Calculated properties

Sr–Rh pair (neutral atoms, isolated), lowest electronic state found, spin-unrestricted by scalar-relativistic r²SCAN → net unpaired electron count at an internuclear distance of 0.3 Å 1, net unpaired electron count at an internuclear distance of 0.35 Å 1, net unpaired electron count at an internuclear distance of 0.45 Å 3, net unpaired electron count at an internuclear distance of 0.5 Å 1, net unpaired electron count at an internuclear distance of 0.6 Å 1, net unpaired electron count at an internuclear distance of 0.7 Å 1
an isolated pair of neutral La atoms, lowest electronic state found, spin-unrestricted by scalar-relativistic Hartree-Fock (remark: unlike r2SCAN's) → net unpaired electron count at an internuclear distance of 1.2 Å 2, net unpaired electron count at an internuclear distance of 1.3 Å 4, net unpaired electron count at an internuclear distance of 2.4 Å 6
an isolated pair of neutral Ba and Ta atoms, lowest electronic state found, spin-unrestricted by scalar-relativistic r²SCAN → net unpaired electron count at an internuclear distance of 0.9 Å 1, net unpaired electron count at an internuclear distance of 1 Å 1, net unpaired electron count at an internuclear distance of 1.1 Å 1, net unpaired electron count at an internuclear distance of 1.2 Å 3, net unpaired electron count at an internuclear distance of 1.3 Å 3, net unpaired electron count at an internuclear distance of 1.4 Å 3
B–W pair (neutral atoms, isolated), lowest electronic state found, spin-unrestricted by scalar-relativistic LDA (remark: unlike r2SCAN's) → net unpaired electron count at an internuclear distance of 1.2 Å 1
Pd–Os pair (neutral atoms, isolated), lowest electronic state found, spin-unrestricted by scalar-relativistic PBE0 (remark: unlike r2SCAN's) → net unpaired electron count at an internuclear distance of 1.4 Å 0.00, net unpaired electron count at an internuclear distance of 1.6 Å 2
Hf–Bi pair (neutral atoms, isolated), lowest electronic state found, spin-unrestricted by scalar-relativistic Hartree-Fock (remark: unlike r2SCAN's) → net unpaired electron count at an internuclear distance of 1 Å 3, net unpaired electron count at an internuclear distance of 1.5 Å 3
H–Mo pair (neutral atoms, isolated), lowest electronic state found, spin-unrestricted by scalar-relativistic r²SCAN → net unpaired electron count at an internuclear distance of 0.05 Å 5, net unpaired electron count at an internuclear distance of 0.07 Å 5, net unpaired electron count at an internuclear distance of 0.1 Å 5, net unpaired electron count at an internuclear distance of 0.125 Å 5, net unpaired electron count at an internuclear distance of 0.15 Å 5, net unpaired electron count at an internuclear distance of 0.2 Å 5
Cl–Ba pair (neutral atoms, isolated), lowest electronic state found, spin-unrestricted by scalar-relativistic LDA (remark: unlike r2SCAN's) → net unpaired electron count at an internuclear distance of 1.1 Å 1, net unpaired electron count at an internuclear distance of 1.3 Å 1
Na–Sc pair (neutral atoms, isolated), lowest electronic state found, spin-unrestricted by scalar-relativistic r²SCAN (remark: spin-contaminated, so the true ground state's may differ) → net unpaired electron count at an internuclear distance of 0.2 Å 0.00, net unpaired electron count at an internuclear distance of 1 Å 0.00, net unpaired electron count at an internuclear distance of 1.1 Å 0.00, net unpaired electron count at an internuclear distance of 1.2 Å 0.00
Ne–Na pair (neutral atoms, isolated), lowest electronic state found, spin-unrestricted by scalar-relativistic r²SCAN → net unpaired electron count at an internuclear distance of 0.8 Å 1, net unpaired electron count at an internuclear distance of 0.9 Å 1, net unpaired electron count at an internuclear distance of 1 Å 1, net unpaired electron count at an internuclear distance of 1.1 Å 1, net unpaired electron count at an internuclear distance of 1.2 Å 1, net unpaired electron count at an internuclear distance of 1.3 Å 1
Ca–W pair (neutral atoms, isolated), lowest electronic state found, spin-unrestricted by scalar-relativistic r²SCAN → net unpaired electron count at an internuclear distance of 0.3 Å 0.00, net unpaired electron count at an internuclear distance of 0.35 Å 0.00, net unpaired electron count at an internuclear distance of 0.4 Å 0.00, net unpaired electron count at an internuclear distance of 0.45 Å 0.00, net unpaired electron count at an internuclear distance of 0.5 Å 0.00, net unpaired electron count at an internuclear distance of 0.6 Å 0.00
Sr + Sr system (two neutral atoms in free space), lowest electronic state found, spin-unrestricted by scalar-relativistic MP2 (remark: unlike r2SCAN's) → net unpaired electron count at an internuclear distance of 0.3 Å 2, net unpaired electron count at an internuclear distance of 0.9 Å 0.00, net unpaired electron count at an internuclear distance of 1.1 Å 0.00, net unpaired electron count at an internuclear distance of 1.2 Å 2, net unpaired electron count at an internuclear distance of 1.3 Å 2, net unpaired electron count at an internuclear distance of 1.4 Å 2
Nb–Tc pair (neutral atoms, isolated), lowest electronic state found, spin-unrestricted by scalar-relativistic r²SCAN → net unpaired electron count at an internuclear distance of 0.9 Å 0.00, net unpaired electron count at an internuclear distance of 1 Å 0.00, net unpaired electron count at an internuclear distance of 1.8 Å 0.00
an isolated pair of neutral Mg and Pt atoms, lowest electronic state found, spin-unrestricted by scalar-relativistic r²SCAN → net unpaired electron count at an internuclear distance of 0.6 Å 2, net unpaired electron count at an internuclear distance of 0.7 Å 2, net unpaired electron count at an internuclear distance of 0.8 Å 2, net unpaired electron count at an internuclear distance of 0.9 Å 2, net unpaired electron count at an internuclear distance of 1 Å 2, net unpaired electron count at an internuclear distance of 1.1 Å 2
an isolated pair of neutral Ne and Zn atoms, lowest electronic state found, spin-unrestricted by scalar-relativistic r²SCAN → net unpaired electron count at an internuclear distance of 0.45 Å 0.00, net unpaired electron count at an internuclear distance of 0.5 Å 0.00, net unpaired electron count at an internuclear distance of 0.6 Å 2, net unpaired electron count at an internuclear distance of 0.7 Å 2, net unpaired electron count at an internuclear distance of 0.8 Å 2, net unpaired electron count at an internuclear distance of 0.9 Å 0.00
V–Ta pair (neutral atoms, isolated), lowest electronic state found, spin-unrestricted by scalar-relativistic LDA (remark: unlike r2SCAN's) → net unpaired electron count at an internuclear distance of 0.35 Å 0.00, net unpaired electron count at an internuclear distance of 1.8 Å 2, net unpaired electron count at an internuclear distance of 2 Å 2
Sr–Mo pair (neutral atoms, isolated), lowest electronic state found, spin-unrestricted by scalar-relativistic r²SCAN → net unpaired electron count at an internuclear distance of 0.9 Å 0.00, net unpaired electron count at an internuclear distance of 1 Å 2, net unpaired electron count at an internuclear distance of 1.1 Å 2, net unpaired electron count at an internuclear distance of 1.2 Å 2, net unpaired electron count at an internuclear distance of 1.3 Å 2, net unpaired electron count at an internuclear distance of 2 Å 2
gaseous Co(g) atom, lowest spin-unrestricted state found by scalar-relativistic r²SCAN (remark: r2SCAN's free Co atom has a configuration that isn't the lowest in CCSD(T)) → net number of unpaired spins 3, highest occupied orbital energy -4.22 eV
Y–Ag pair (neutral atoms, isolated), lowest electronic state found, spin-unrestricted by scalar-relativistic Hartree-Fock (remark: unlike r2SCAN's) → net unpaired electron count at an internuclear distance of 0.3 Å 4, net unpaired electron count at an internuclear distance of 0.5 Å 4, net unpaired electron count at an internuclear distance of 0.7 Å 4, net unpaired electron count at an internuclear distance of 2 Å 2, net unpaired electron count at an internuclear distance of 2.2 Å 2, net unpaired electron count at an internuclear distance of 2.4 Å 2
an isolated pair of neutral Cr atoms, lowest electronic state found, spin-unrestricted by scalar-relativistic r²SCAN → net unpaired electron count at an internuclear distance of 1.1 Å 0.00, net unpaired electron count at an internuclear distance of 1.2 Å 0.00, net unpaired electron count at an internuclear distance of 1.3 Å 0.00
H–Ta pair (neutral atoms, isolated), lowest electronic state found, spin-unrestricted by scalar-relativistic ωB97M-V (remark: unlike r2SCAN's) → net unpaired electron count at an internuclear distance of 0.15 Å 4, net unpaired electron count at an internuclear distance of 0.2 Å 4, net unpaired electron count at an internuclear distance of 0.25 Å 4, net unpaired electron count at an internuclear distance of 0.3 Å 4, net unpaired electron count at an internuclear distance of 0.35 Å 4, net unpaired electron count at an internuclear distance of 0.4 Å 4
Tc–Bi pair (neutral atoms, isolated), lowest electronic state found, spin-unrestricted by scalar-relativistic CCSD(T) (remark: unlike r2SCAN's) → net unpaired electron count at an internuclear distance of 0.5 Å 2, net unpaired electron count at an internuclear distance of 1 Å 0.00, net unpaired electron count at an internuclear distance of 1.1 Å 0.00, net unpaired electron count at an internuclear distance of 1.2 Å 0.00, net unpaired electron count at an internuclear distance of 1.5 Å 0.00, net unpaired electron count at an internuclear distance of 2.2 Å 2
Mn–Bi pair (neutral atoms, isolated), lowest electronic state found, spin-unrestricted by scalar-relativistic r²SCAN (remark: spin-contaminated, so the true ground state's may differ) → net unpaired electron count at an internuclear distance of 1.8 Å 4, net unpaired electron count at an internuclear distance of 2 Å 4, net unpaired electron count at an internuclear distance of 2.2 Å 4, net unpaired electron count at an internuclear distance of 2.4 Å 4
Co–Ru pair (neutral atoms, isolated), lowest electronic state found, spin-unrestricted by scalar-relativistic ωB97M-V (remark: unlike r2SCAN's) → net unpaired electron count at an internuclear distance of 0.6 Å 1, net unpaired electron count at an internuclear distance of 0.9 Å 1, net unpaired electron count at an internuclear distance of 1.5 Å 1